amorphous Si2N2O slab bearing NH2 (1.7 nm⁻²), OH (3.4 nm⁻²) and NH (3.4 nm⁻²), reaction O-H* + HfCp(NMe2)3 → O-Hf(NMe2)3* + CpH (HfCp(NMe2)3 = (cyclopentadienyl)tris(dimethylamido)hafnium), A = 1.18 nm², P = 10 Pa by transition-state theory on HSE06-D3(BJ)//r2SCAN+rVV10 (remark: r2SCAN+rVV10 missed its lab check on sticking probabilities; its edge-sharing tetrahedra may be unusually reactive; one patch of a glass that a learned potential made; the slab has a lower form; with estimated vibrations) → log10 of the rate constant of the reaction from the adsorbed state in s⁻¹ (250 °C) 3.4
amorphous InGaZnO4 with a low mass density of 5.24 g cm⁻³, O atom (of a hydroxyl; neighbours Zn at 2.15 Å (which has 5 O), In at 2.21 Å (6 O), In at 2.31 Å (5 O); H at 0.967 Å; 0.97 Å from the defect) at interstitial H (charge -1; as a hydroxyl; nearest metals Zn at 2.6 Å, In at 2.7 Å, In at 2.7 Å, Ga at 3.0 Å and Ga at 3.3 Å) by HSE06 on r2SCAN geometries (remark: such values missed their lab check; a learned potential made the glass; metals trap two of the electrons, and in HSE06 such forms are almost never as stable as charge +1; includes a lasting rearrangement of the glass) → quadrupole coupling C_Q of ¹⁷O -6.55 MHz, field-gradient asymmetry η 0.20
one Ru atom filling a single Ta vacancy 4.0 Å beneath the Al-terminated (110) facet of Al3Ta by r2SCAN+rVV10 on rescaled rev-vdW-DF2 geometries (remark: the same calculation in rev-vdW-DF2 missed its lab check on pure metals) → substitution energy (Ru taken from solid Ru, Ta returned to solid Ta) 0.10 eV
CH3CHC adsorbed on Al-terminated Al3Ti(110) by rev-vdW-DF2 → net Bader charge on the adsorbate -1.70 e, work function change on adsorption (one adsorbate per 1.4 nm²) -0.23 eV, highest harmonic wavenumber of the adsorbate 2996 cm-1
N2O adsorbed on the Rh(111) surface by r2SCAN+rVV10//rev-vdW-DF2 (remark: the same calculation in rev-vdW-DF2 missed its lab check on binding energies; the slab's lower magnetic state isn't used) → harmonic free energy of adsorption at 10 Pa (200 °C) 0.38 eV, harmonic free energy of adsorption at 10 Pa (300 °C) 0.62 eV, harmonic free energy of adsorption at 10 Pa (400 °C) 0.86 eV
Al(CH3CH(CH2)CH3)2(acac) adsorbate on the (Al,Co)-terminated CoAl(110) slab, acac: acetylacetonate by rev-vdW-DF2 (remark: this method missed its lab check on binding energies) → harmonic free energy of adsorption at 10 Pa (200 °C) -0.39 eV, harmonic free energy of adsorption at 10 Pa (300 °C) -0.03 eV, harmonic free energy of adsorption at 10 Pa (400 °C) 0.33 eV
CoSi in P213, randomly placed Co vacancies, 6.2 per 100 lattice sites, or 12% of the Co sites, atoms at rest, averaged over directions by PBEsol + Kubo-Greenwood (remark: not checked against measurements; unreliable and perhaps mostly an artifact, as the method gives even the perfect crystal a sizable resistivity; the host has few or slow carriers, so it may be off severalfold) → residual resistivity 341 μΩ cm, residual resistivity per defect concentration 55 μΩ cm per % of sites
oxidation of the Si-Ge bond in the SiGe cluster model SiHF2-GeH3 by aqueous peracetic acid, microsolvated by 3 additional H2O, c(etchant) = 1 mol/L, oxidation in multiple steps by ωB97M-V/SMD//B3LYP-D4 (remark: this method missed its lab check) → Gibbs energy of the reactant complex relative to the separated reactants (25 °C) 23.1 kJ/mol, Gibbs energy of the first transition state relative to the separated reactants (Si-O forms and H transfer, 25 °C) 31.4 kJ/mol, Gibbs energy of the intermediate relative to the separated reactants (adduct, 25 °C) 29.1 kJ/mol, Gibbs energy of the second transition state relative to the separated reactants (Ge-O forms, Si-Ge breaks, O-O breaks and H transfer, 25 °C) 48.9 kJ/mol, Gibbs energy of the product complex relative to the separated reactants (25 °C) -458.9 kJ/mol
thermal ALD cycle MoOCl3/purge/HI/purge/H2/purge for Mo growth on Mo(110), doses: 10 Pa for 2 s then 100 Pa for 10 s then 100 Pa for 10 s, with 5 s purges by a mean-field microkinetic model on optB88-vdW//rev-vdW-DF2 (worse than guessing on published processes) (remark: this model missed its lab check; saturation is unsure, as dense layers rebuild the surface; no growth of Mo; that may be false, as this functional puts deposition too far uphill; the outcome rests on a by-product's vapour pressure, which is very unsure) → net Mo growth per cycle (100 °C) 0.015 atoms/nm²
an antiparallel bilayer of WS2 on MoS2 midway between AbA BaB and AbA CbC stacking, sites lettered from the bottom, anions in capitals, strained to a common lattice by r2SCAN+rVV10 (remark: not checked against measurements) → energy relative to AbA BaB stacking 19.93 meV per unit cell, interlayer spacing between the facing atomic planes 3.252 Å, electrostatic potential step (vacuum above minus below) 27.1 mV
bare Ru(0001), reaction SiMe2(NMe2)2 → C6H17N2Si* + H* (by C-H scission; SiMe2(NMe2)2 = bis(dimethylamino)dimethylsilane), 1.01 nm² cell by r2SCAN+rVV10 (remark: not checked against measurements) → reaction energy (from the separated reactants to the adsorbed products, with the surface annealed) -2.75 eV
alpha-Al2O3, Al-site Ta, charge state +2, free-carrier scattering neglected, directionally averaged by r2SCAN + T-matrix and Boltzmann transport (remark: this method missed its lab check on dopants that give free carriers; the defect's scattering is probably a little low; may not be converged in the phonon mesh) → threshold defect concentration (lowering the lattice thermal conductivity at 300 K by 10%) 1.2e+19 cm⁻³, threshold defect concentration (lowering the lattice thermal conductivity at 300 K by 50%) 2.2e+20 cm⁻³
the reaction IrCl(CO)3* → IrCl(CO)2* + CO* on Si-terminated IrSi(011) (axes b < a < c) by optB88-vdW//rev-vdW-DF2 (remark: this method puts whole depositions too far uphill) → reaction energy (each species adsorbed separately) -0.44 eV
neutral Zn atom interacting with a neutral Pt atom in vacuum, lowest-lying state found, measured from the free-atom dissociation limit by scalar-relativistic ωB97M-V (remark: not checked against measurements) → interaction energy (0.35 Å apart) 8142.8 eV, interaction energy (0.4 Å apart) 5540.5 eV, interaction energy (0.45 Å apart) 3902.5 eV, interaction energy (0.5 Å apart) 2805.8 eV, interaction energy (0.6 Å apart) 1472.9 eV, interaction energy (0.7 Å apart) 806.1 eV
neutral Co atom interacting with a neutral Se atom in vacuum, lowest-lying state found, measured from the free-atom dissociation limit by scalar-relativistic ωB97M-V (remark: not checked against measurements) → interaction energy (2 Å apart) -2.510 eV
zinc blende GaAs, Ga-site Sb by r2SCAN with HSE06 band edges (remark: spin-orbit coupling matters here, and is left out) → transition level above valence band (+2/+1) 0.66 eV, transition level below conduction band (+2/+1) 0.70 eV, transition level above valence band (+1/0) 1.10 eV, transition level below conduction band (+1/0) 0.26 eV
methylated amorphous SiO2 with 2.8 Si-CH3/nm² and 1.4 OH/nm² (model of SiOCH), SiH4 adsorbed, A = 1.45 nm², P = 10 Pa by transition-state theory on ωB97M-V//r2SCAN+rVV10 (remark: not checked against measurements; one patch of a glass that a learned potential made; the slab may have a lower form) → log10 of the equilibrium fractional coverage by the intact molecule, ignoring reactions (250 °C) -7.2
amorphous In-Zn oxide (In:Zn = 2:1), O atom (bonded to 3 In and 1 Zn; 2.86 Å from the defect) at interstitial H (charge -1; as H on metal; nearest metals Zn at 1.6 Å, Zn at 1.7 Å, In at 3.0 Å, Zn at 3.3 Å and In at 3.4 Å) by r2SCAN (remark: not checked against measurements; a learned potential made the glass; usually not the lowest form at this charge; without the cell's charged background, about 0.2 eV higher per unit of positive charge; with the core hole its sign may differ) → initial-state O 1s binding-energy shift (relative to its element's mean in the defect-free film) -0.12 eV, initial-state O 1s binding-energy shift (relative to the same atom without the defect) 0.10 eV
CH3F adsorption complex on clean Co(0001), molecular adsorption, coverage 1.19 nm⁻² by r2SCAN+rVV10 → deformation energy of the surface 0.02 eV, deformation energy of the adsorbate 0.01 eV, interaction energy of the deformed adsorbate and surface -0.36 eV, nonlocal dispersion term of the adsorption energy -0.17 eV, zero-point energy change on adsorption 0.02 eV, highest harmonic wavenumber of the adsorbate 3139 cm-1
unsupported 7-cation-layer ZrO2 (011) slab cleaved from the centrosymmetric orthorhombic Pbcn phase, pristine surface, indexed using lattice parameters 5.0, 5.6 and 5.2 Å by r2SCAN+rVV10 (remark: not checked against measurements; the Pbcn crystal isn't quite a minimum; the film left that phase as it relaxed, and what it became depends on the search) → effective coordination number in cation layer 1 (counted from the surface, mean of both faces) 4.7, effective coordination number in cation layer 2 (counted from the surface, mean of both faces) 5.6, effective coordination number in cation layer 3 (counted from the surface, mean of both faces) 6.2, effective coordination number in cation layer 4 (counted from the surface, mean of both faces) 6.1
a single Zn adatom on monolayer MoS2 by PBEsol (remark: the same calculation in r2SCAN+rVV10 missed its lab check on metal adatoms) → adsorption energy from the free atom (negative if bound) -0.158 eV
organosilicate glass (SiCOH) with one methyl group to three Si (modelled as Si30C10O55H30), one NO molecule, at one cell's bottleneck, centred 1.45 Å from the nearest atom of the undisturbed glass, closest contact N to H 2.37 Å by r2SCAN+rVV10 (remark: not checked against measurements; the glass is a bond-switching model; the search can miss sites where the gas takes an electron or reacts) → barrier to permeation (highest point of the easiest path through the glass, relative to the free gas) 0.33 eV, zero-point correction to the barrier to permeation 0.04 eV
wurtzite GaN in P63mc, Si on N's site, net spin 0 μB at charge +3 and 1 μB at charge +2 by HSE06 (remark: it has rearranged away from the named sites; one charge is never the lowest (negative U); the same atoms are lower as another defect) → transition level above valence band (+3/+2) 1.48 eV, transition level below conduction band (+3/+2) 1.74 eV
anatase TiO2 with 4 Al for Ti and 2 O vacancies in 12 formula units, one quasi-random cell, stress-free, space group P1, the ideal anatase cell's axes a ≤ b, single domain at 0 K and fixed strain by r2SCAN+rVV10 with PBEsol's Born charges and ε∞ (remark: this method missed its lab check) → permittivity between fields of ±1 MV/cm (along b) 14.8, polarization induced by 1 MV/cm (along b, in the stiffer sense) 1.22 μC/cm², energy density stored at 1 MV/cm (along b, in the stiffer sense) 0.61 J/cm³, polarization induced by 1 MV/cm (along b, in the softer sense) 1.23 μC/cm², energy density stored at 1 MV/cm (along b, in the softer sense) 0.62 J/cm³